{"compound": "palladium ditelluride", "space_group": "#205", "method": "GGA-PBE", "lattice constant a [Å]": 6.687, "density [g/cm³]": 8.034, "mean distance to the nearest neighbour [Å]": 2.765, "mean distance from Te to its 4 nearest neighbours [Å]": 2.818, "measured": "PdTe2 (CdI2 type, P-3m1): density = 8.29 g/cm³ (polycrystal)"}
{"compound": "TiZr₂N₃", "space_group": "#139", "method": "GGA-PBE", "lattice constant a [Å]": 3.188, "lattice constant c [Å]": 13.50}